Computed values

ligand redistribution SiH2Cl2(g) + Al(C2H5)3(g) → SiHCl2CH2CH3(g) + AlH(C2H5)2(g) / PBE0-D3(BJ)//ωB97X-D3(BJ) (remark: not checked against measurements) / enthalpy of activation at 298 K (singlet pathway, from separated reactants) 37.4 kJ mol⁻¹
SnFBr2⁺ formation from gas-phase SnFBr3 (e⁻ + SnFBr3 → SnFBr2⁺ + Br + 2e⁻) / B2GP-PLYP-D3(BJ)//ωB97X-D3(BJ) (remark: not checked against measurements) / 0 K thermochemical limit for the reaction 11.64 eV
F_O in amorphous In-Ga-Zn-O (In:Ga:Zn = 2:2:1), O position with first-shell Ga at 1.83, 1.99 Å and In at 2.14 Å in the undefected host, EF at the CB minimum, (1/2)F2 and (1/2)O2 as energy references / DFT-HSE06 (remark: a learned potential made the glass; not checked against measurements; one site in one model) / defect formation energy E^f[X^q] for q = +1 -0.97 eV / defect formation energy E^f[X^q] for q = -1 0.72 eV
hydroxylated α-Al2O3(0001), with 15.3 bridging OH per nm², N atom (in C9H24HfN3; bonded to 2 C and Hf; one of 3 alike) of the adsorbed product of the step O-H* + Hf(NEtMe)4 → O-Hf(NEtMe)3* + HNEtMe, coverage 0.73 per nm² / HSE06 ΔSCF on r²SCAN+rVV10 geometries (remark: not checked against measurements; the product may have lower forms) / EB(N 1s) − EB(N 1s of N bonded to 2 C and one Hf in gaseous TEMAH) -1.59 eV